DFT results

Calculations on Hg4 Se5 Te1 Zn2 [P3m1] (+1% (10-10) biaxial strain) with r2SCAN+SOC yield an E_strained − E_unstrained of 1.345 meV per atom and an average in-plane normal stress (+ tensile, − compressive) of 0.771 GPa.
Calculations on MgO [Fm-3m] (+4.5% shear strain between [001] and [110]) with PBEsol yield an E_strained − E_unstrained of 8.518 meV per atom and a σ_shear of 6.498 GPa.
With MACE-MPA-0 (machine-learned potential), we obtain for intermetallic MoMnFeAl [P4mm] (+3.6% biaxial strain in (100), no Poisson relaxation) an E_strained − E_unstrained of 33.77 meV per atom and an average in-plane normal stress (+ tensile, − compressive) of 10.82 GPa.
With r2SCAN, we obtain for cadmium(II) sulfide [R3m] (+2.25% (0001) biaxial strain) an E_strained − E_unstrained of 7.431 meV per atom and an average in-plane normal stress (+ tensile, − compressive) of 2.051 GPa.